[transition-state theory on optB88-vdW//r2SCAN+rVV10 (no better than guessing on published processes)] bare W(110) versus amorphous Si3N4 with 4.3 NH2 and 4.3 NH per nm², initial uptake of HfCl4 after the inhibitor isopropanol (100 Pa; a layer with a one-molecule gap in each cell wherever it stays), precursor at 10 Pa (remark: r2SCAN+rVV10 missed its lab check on sticking probabilities; first steps on ideal surfaces, not a film's selectivity; one patch of a glass that a learned potential made; the slab has a lower form; this approach missed its lab check on selectivity; uptake on Si3N4 is rough; uptake on W(110) is rough): orders of magnitude by which uptake on W(110) is faster than on Si3N4 at 150 °C = 0.0, orders of magnitude by which uptake on W(110) is faster than on Si3N4 at 250 °C = 0.0, orders of magnitude by which uptake on W(110) is faster than on Si3N4 at 350 °C = -0.4